Within r²SCAN+U, RbAlVF6 in Imma, No. 74 (remark: has imaginary modes) is found to have a most imaginary phonon frequency of -31 cm-1, a highest phonon frequency of 706 cm-1 and a highest longitudinal phonon frequency at gamma of 702 cm-1.
Within DFT (r2SCAN), AgCrO3F in C2/m, No. 12 is found to have a hole Frohlich coupling of 5.08, a hole polaron binding of 127 meV and a mean longitudinal polar phonon of 22 meV.